{"compound": "francium scandium silver chloride Fr2ScAgCl6", "space_group": "Fm-3m", "method": "r2SCAN", "formation energy from the elements [eV/atom]": -2.09}
{"compound": "yttrium nickel antimonide YNi4Sb2", "space_group": "P4_2/mnm", "system": "neutral vacant yttrium site, 28-atom cell", "method": "PBEsol+DMFT", "largest paramagnetic-state d-shell local moment at long times [μB]": 0.119, "maximum short-time (τ = 0) d-shell moment [μB]": 0.997}
{"compound": "LaAgOSe", "space_group": "P4/nmm", "method": "HISS", "conduction-band effective mass [m_e]": 0.30}
{"compound": "Sc2TiRu3Si3", "space_group": "Amm2", "system": "(010) surface, 17.4 Å film", "method": "vdW-DF3-opt2", "work function [eV]": 4.07}
{"compound": "FeAl2B2", "space_group": "P4/mbm", "method": "rMS-RPBEl", "near-Fermi-level density of states (DOS, window half-width ≈ 0.4 eV) [states/eV per atom]": 0.316, "spin polarization near EF [%]": 13.36, "largest on-site spin moment [μB]": 0.291}
{"compound": "manganese aluminum boride Mn3Al2B2", "space_group": "Cmmm", "system": "(100) slab, 7.1 Å film", "method": "r2SCAN", "magnetic moment [Bohr magnetons per atom]": 1.31}
{"compound": "indium aluminum nitride In2AlN3", "space_group": "P-3m1", "system": "(10-10) slab, 8.2 Å film", "method": "LDA", "remark": "doubtful: it includes the strain energy of another functional's geometry", "γ_surf [J m-2]": 2.17}
{"compound": "NiZn2Al6 intermetallic", "space_group": "P-62m", "method": "MACE-MPA-0 (machine-learned potential)", "elastic stiffness constant C44 [GPa]": 29.96, "polycrystalline Poisson's ratio ν (Hill average)": 0.352, "vL (polycrystal) [km/s]": 5.116, "transverse elastic wave velocity in the polycrystal [km/s]": 2.447, "θD from elastic constants [K]": 330.3}